Computed values

Crystal & Symmetry & Case & Method & Result \\
\hline
hexagonal GeNi7 & #187 & biaxial ε_∥ = +1.2%, (0001) plane & rVV10 & DOS within ~0.2 eV of E_F 1.637 states/eV per atom; near-E_F spin polarization -65.58 %; highest spin moment of any atom 0.635 μB; strain-induced change in total energy 3.440 meV atom⁻¹; mean in-plane normal stress in the tension-positive convention 3.708 GPa \\
cubic perovskite NaO3Ta & - & - & B3LYP & bulk modulus 206 GPa \\